Calculated properties

| compound | space group | system | method | remark | result |
|---|---|---|---|---|---|
| Hf2(CN2)N2 | P-3m1 | V on Hf's site | r2SCAN, against HSE06's band edges | - | donor ionization energy ΔED from the conduction band edge 1.41 eV; energy of the defect's acceptor level (E_VBM = 0) 2.38 eV; depth of the defect's deepest level from the nearer band edge 1.41 eV; defect PL peak position 1.29 eV; classical carrier capture barrier ΔEb 0.50 eV |
| Sc2O3 | R-3c | Cr on Sc's site | r2SCAN, against HSE06's band edges | - | donor ionization energy ΔED from the conduction band edge 4.02 eV; energy of the defect's acceptor level (E_VBM = 0) 5.02 eV; depth of the defect's deepest level from the nearer band edge 2.01 eV; defect PL peak position 2.99 eV; classical carrier capture barrier ΔEb 2.18 eV |
| Cu2CdGeSeS3 | Cm | interstitial H | r2SCAN, against HSE06's band edges | - | donor ionization energy ΔED from the conduction band edge 0.34 eV; depth of the defect's deepest level from the nearer band edge 0.34 eV; energy of the defect's acceptor level (E_VBM = 0) 1.07 eV; E_f(H_i⁺, EF = E_VBM) 0.89 eV |
| Ga2MgGeN4 | I-42m | Co_{i} | r2SCAN, against HSE06's band edges | - | donor ionization energy ΔED from the conduction band edge 0.44 eV; depth of the defect's deepest level from the nearer band edge 1.62 eV |
| ordered BeSnAs0.5P1.5 | C2 | Co_{i} | r2SCAN, against HSE06's band edges | - | donor ionization energy ΔED from the conduction band edge 0.77 eV; energy of the defect's acceptor level (E_VBM = 0) 1.27 eV; depth of the defect's deepest level from the nearer band edge 0.70 eV |
| CdIn4As4Se | R3m | interstitial Al | a hydrogen-like model (on r2SCAN+rVV10's band mass) | a hydrogen-like estimate | donor ionization energy ΔED from the conduction band edge 0.00 eV |
| PbS | Cmcm | interstitial Na | a hydrogen-like model (on r2SCAN+rVV10's band mass) | a hydrogen-like estimate | donor ionization energy ΔED from the conduction band edge 0.00 eV; depth of the defect's deepest level from the nearer band edge 0.00 eV |
| ordered In0.5Al0.5P | P-4m2 | Cr_{In} | r2SCAN, against HSE06's band edges | - | donor ionization energy ΔED from the conduction band edge 1.76 eV; energy of the defect's acceptor level (E_VBM = 0) 1.27 eV; depth of the defect's deepest level from the nearer band edge 1.00 eV; defect PL peak position 1.12 eV; classical carrier capture barrier ΔEb 2.17 eV |
| Zn3TeS2 | Cc | Ni_{i} | r2SCAN, against HSE06's band edges | - | donor ionization energy ΔED from the conduction band edge 1.38 eV; depth of the defect's deepest level from the nearer band edge 1.20 eV |
| ordered MgSe0.75S0.25 | R3m | P_{Se} | r2SCAN+rVV10, against HSE06's band edges | - | donor ionization energy ΔED from the conduction band edge 3.11 eV; energy of the defect's acceptor level (E_VBM = 0) 1.47 eV; depth of the defect's deepest level from the nearer band edge 1.47 eV; defect PL peak position 1.67 eV; classical carrier capture barrier ΔEb 1.24 eV |
| magnesium oxide | Fm-3m | Zn_{i} | r2SCAN, against HSE06's band edges | - | donor ionization energy ΔED from the conduction band edge 0.92 eV; depth of the defect's deepest level from the nearer band edge 1.20 eV |
| Ag2Ga2SeS3 | C2 | V on Ga's site | r2SCAN, against HSE06's band edges | - | donor ionization energy ΔED from the conduction band edge 1.41 eV; depth of the defect's deepest level from the nearer band edge 0.62 eV |